First-principles data

Compound  System  Functional  Remark  Result
OH-covered m-HfO$_2$($\bar{1}$11) (terminal hydroxyls: 2.3 nm⁻², bridging hydroxyls: 2.3 nm⁻²)  reaction O-H* + MoOCl4 → O-MoOCl3* + HCl, slab cell with a surface area of 1.31 nm²  rev-vdW-DF2//r2SCAN+rVV10  not checked against measurements  reaction energy including product desorption, relative to the separated reactants -0.77 eV
W(110) (clean surface)  MoCl5 adsorbed on a full inhibitor layer of phenylphosphonic acid (bound by PhPO3H2 → PC6H6O3* + ½ H2; 2.0 per nm²), slab cell with a surface area of 1.48 nm²  transition-state theory on rev-vdW-DF2//r2SCAN+rVV10  not checked against measurements; the adsorbed precursor is ionized, so this holds only at about one per cell; with estimated vibrations  molecular desorption activation energy from the local Arrhenius slope at 400 °C 2.10 eV; log10 of the molecular desorption rate constant in s⁻¹ at 250 °C -3.4; log10 of the molecular desorption rate constant in s⁻¹ at 400 °C 1.2; log10 of the molecular desorption rate constant in s⁻¹ at 550 °C 4.0
clean TiN(100) surface  bis(cyclopentadienyl)nickel adsorbed on a full inhibitor layer of aniline (bound by aniline → C6H6N* + ½ H2; 4.5 per nm²), slab cell with a surface area of 1.78 nm²  transition-state theory on optB88-vdW//r2SCAN+rVV10  not checked against measurements; its electronic state is in doubt; with estimated vibrations  molecular desorption activation energy from the local Arrhenius slope at 250 °C 0.50 eV; log10 of the molecular desorption rate constant in s⁻¹ at 150 °C 10.7; log10 of the molecular desorption rate constant in s⁻¹ at 250 °C 11.9; log10 of the molecular desorption rate constant in s⁻¹ at 350 °C 12.6
non-crystalline SiO$_2$ with 4.1 surface OH groups per square nanometer  MoO2Cl2 adsorbed on a full inhibitor layer of (dimethylamino)dimethyl(3,3,3-trifluoropropyl)silane (bound by SiMe2(C2H4CF3)(NMe2) + H* → SiC5H10F3* + C2H7N; 2.1 per nm²), less one molecule per cell,, slab cell with a surface area of 1.45 nm²  transition-state theory on optB88-vdW//r2SCAN+rVV10  not checked against measurements; one patch of a glass that a learned potential made; the slab has a lower form; with estimated vibrations  molecular desorption activation energy from the local Arrhenius slope at 400 °C 0.86 eV; log10 of the molecular desorption rate constant in s⁻¹ at 250 °C 10.6; log10 of the molecular desorption rate constant in s⁻¹ at 400 °C 12.5
Ru(0001) (clean surface)  reaction Hf(NMe2)4 → C8H23HfN4* + H* (by C-H scission; Hf(NMe2)4 = tetrakis(dimethylamido)hafnium) at a full inhibitor layer of 1,2-ethanedithiol (bound by ethanedithiol → C2H5S2* + ½ H2; 3.2 per nm²), less one molecule per cell,, slab cell with a surface area of 1.57 nm²  rev-vdW-DF2//r2SCAN+rVV10  not checked against measurements  TS energy relative to separated reactants -0.05 eV; activation barrier relative to the adsorbed state 0.90 eV; shift of the transition-state energy by the inhibitor, inhibited less uninhibited surface, each at its best site 2.78 eV; ΔE, separated reactants → adsorbed products -0.83 eV
Cu(111) (clean surface)  bis(2,4-dimethylpentadienyl)ruthenium adsorbed on a full inhibitor layer of butanethiol (bound by BuSH → C4H9S* + ½ H2; 6.1 per nm²), 10 Pa gas pressure, 1.48 nm² cell  transition-state theory on optB88-vdW//r2SCAN+rVV10  not checked against measurements; with estimated vibrations  log10 of the equilibrium fractional coverage by the intact molecule at 250 °C, ignoring reactions -10.1